## Fm-3m Al(110) on a Pm-3m ScPd3(110) substrate, lattice match 3
r2SCAN+rVV10 results
work of separation: 4.86 J/m²
shortest distance across: 2.50 Å
contact potential: -0.335 eV

## P21/c NdS2(100) on a Fddd Ag2SeO4(011) substrate
r2SCAN+rVV10 results
work of separation: 0.969 J/m²
shortest distance across: 2.38 Å
interface dipole: 0.464 eV